Calculated properties

[r²SCAN] CoIr intermetallic (space group I41/amd): density ρ = 16.51 g/cm^3, E_hull (compound itself excluded from the hull) = 60 meV per atom, cohesion energy = 5.87 eV atom⁻¹, electronic DOS g(E_F) = 0.95 per eV per atom
[r²SCAN] SrYAl3O7 (strontium yttrium aluminum oxide) (space group Cmm2): density ρ = 3.96 g/cm^3, E_hull (compound itself excluded from the hull) = 18 meV per atom, cohesion energy = 6.48 eV atom⁻¹
[r²SCAN] LaFe2Si2 (lanthanum iron silicide) (space group I4/mmm): density ρ = 5.94 g/cm^3, E_hull (compound itself excluded from the hull) = 26 meV per atom, cohesion energy = 5.00 eV atom⁻¹, electronic DOS g(E_F) = 0.53 per eV per atom
[r2SCAN+rVV10] ThAsTe (space group P4/nmm): density ρ = 8.80 g/cm^3, E_hull (compound itself excluded from the hull) = 12 meV per atom, cohesion energy = 5.34 eV atom⁻¹, electronic DOS g(E_F) = 0.21 per eV per atom
[r²SCAN] W4Mo5 intermetallic (space group I4/mmm): density ρ = 14.24 g/cm^3, E_hull (compound itself excluded from the hull) = 10 meV per atom, cohesion energy = 6.67 eV atom⁻¹, electronic DOS g(E_F) = 0.44 per eV per atom
[r²SCAN] ZrSn (space group Fm-3m): density ρ = 6.99 g/cm^3, cohesion energy = 4.90 eV atom⁻¹, electronic DOS g(E_F) = 0.24 per eV per atom
[r²SCAN] ScSb2 (space group I4/mcm): density ρ = 6.39 g/cm^3, E_hull (compound itself excluded from the hull) = 160 meV per atom, cohesion energy = 3.63 eV atom⁻¹, electronic DOS g(E_F) = 0.61 per eV per atom
[r2SCAN+rVV10] Ag2SbSe3 (space group Pnma): density ρ = 7.05 g/cm^3, E_hull (compound itself excluded from the hull) = 14 meV per atom, cohesion energy = 3.05 eV atom⁻¹, electronic DOS g(E_F) = 0.44 per eV per atom
[r2SCAN+rVV10] TiPt8 (space group I4/mmm): density ρ = 19.81 g/cm^3, E_hull (compound itself excluded from the hull) = -39 meV per atom, cohesion energy = 6.48 eV atom⁻¹, electronic DOS g(E_F) = 0.96 per eV per atom
[optB86b-vdW] chalcopyrite CdGeP2: density ρ = 4.54 g/cm^3, E_hull (compound itself excluded from the hull) = -15 meV per atom [measured: density = 4.626 g/cm³ (chalcopyrite, single crystal, directly measured density)]
[r²SCAN] MgMn2Ni9 intermetallic (space group P4/mmm): density ρ = 8.09 g/cm^3, E_hull (compound itself excluded from the hull) = 38 meV per atom, cohesion energy = 4.31 eV atom⁻¹, electronic DOS g(E_F) = 0.54 per eV per atom
[r2SCAN+U] SrBi3Fe3TiO12 (space group P1): density ρ = 7.49 g/cm^3, E_hull (compound itself excluded from the hull) = 18 meV per atom